Calculated properties

We ran r2SCAN+rVV10 on PtCoO2 (11-20) grown on BaAgP (10-10) (remark: this method failed a lab check: work of separation) and found that its ideal work of separation (W_sep) is 1.11 J m⁻².
When CaZn2P2 (0001) grown on In6S7 (101) is calculated with r2SCAN+rVV10, the ideal work of separation (W_sep) is 0.51 J m⁻², the shortest nearest-neighbour distance across the interface is 2.40 angstrom and the potential step due to the interface dipole is -0.01 eV.
We ran r2SCAN+rVV10 on Ti5Si4 (001) grown on Bi (01-12) and found that its ideal work of separation (W_sep) is 1.65 J m⁻², its shortest nearest-neighbour distance across the interface is 2.76 angstrom and its contact potential difference V_CPD is -0.55 eV.
When Bi2O2Se (101) grown on MgSe (100) is calculated with r2SCAN+rVV10, the ideal work of separation (W_sep) is 0.49 J m⁻², the shortest nearest-neighbour distance across the interface is 2.02 angstrom and the potential step due to the interface dipole is -0.85 eV.